Simulation summary

## K2Te3O7 [P-1]
hybrid DFT (HSE06) results
computed VBM–CBM gap: 4.16 eV

## thallium aluminum fluoride (TlAlF4) [C2/c]
hybrid DFT (HSE06) results
computed VBM–CBM gap: 5.50 eV

## Na2SiO3 [Cmc2_1]
hybrid DFT (HSE06) results
computed VBM–CBM gap: 5.78 eV

## Tl2Se2S [Cmc21]
hybrid DFT (HSE06) results
computed VBM–CBM gap: 0.82 eV